Calculated properties

formula  symmetry  method  N(EF) [per eV per atom]
trigonal ScTa2O6  P321, #150  DFT-r2SCAN  0.33
monoclinic Sc4PdGa  Cm, #8  DFT-r2SCAN  0.70
cubic copper(II) selenide  F-43m, #216  DFT-r2SCAN  0.81
hexagonal YCu2  P6/mmm, #191  DFT-r2SCAN  0.51
MgIn9Ga2  P4/mmm  DFT-r2SCAN  0.37
tetragonal LaAu2Al2  I4/mmm, #139  DFT-r2SCAN  0.46
orthorhombic Ru5Ir3  Pmm2, #25  DFT-r2SCAN  0.80
CrMn2Co  P4/mmm  DFT-r2SCAN  0.23
CaNiCuAs2  I-4m2  DFT-r2SCAN  0.29
monoclinic Y3IrZn3  C2/m, #12  DFT-r2SCAN  0.77
CaLaRh2  P4/mmm  DFT-r2SCAN  0.33
tetragonal VPd6Sn  P4/mmm, #123  DFT-r2SCAN  0.39
Sc4NiZn3  P4/mmm  DFT-r2SCAN  0.72
rhombohedral CuAu12Al6  R-3, #148  DFT-r2SCAN  0.36
cubic TiCoNiGe  F-43m, #216  DFT-r2SCAN  0.43
orthorhombic VRh2Zn  Pmmm, #47  DFT-r2SCAN  0.45
SrYIn2  P4/mmm  DFT-r2SCAN  0.55
tetragonal FePd3Zn2  P4/mmm, #123  DFT-r2SCAN  0.45
orthorhombic Hf2As  Pnnm, #58  DFT-r2SCAN  0.51
tetragonal Sc3CrPd12  P4/mmm, #123  DFT-r2SCAN  0.71
CuAsSe  P-3m1  DFT-r2SCAN  0.28
ThTl  Pbcm  DFT-r2SCAN  0.83
orthorhombic ScCu  Pnma, #62  DFT-r2SCAN  0.76
tetragonal YIrIn4Ga  P4/mmm, #123  DFT-r2SCAN  0.32